Simulation summary

Formula & System & Functional & Remark & Harmonic frequency ω [cm-1] \\
\hline
hydroxylated α-cristobalite SiO2(101) (single silanols, 4.9 OH/nm²) & band of the O-H stretch of weakly hydrogen-bonded OH bonded to Si and Y (one mode per cell) at the reacting site after the step Y-O-H* + HfCl4 → Y-O-HfCl3* + HCl (earlier: YCp3 binds at O-H and loses Cp as CpH, then H2O replaces the grafted group's Cp with OH, releasing CpH (twice)), simulation cell of 1.6 nm² & rev-vdW-DF2 & such values missed their lab check in r2SCAN+rVV10; one OH had gained or lost an atom beforehand, which the equation doesn't show; the product may have lower forms & 3474 \\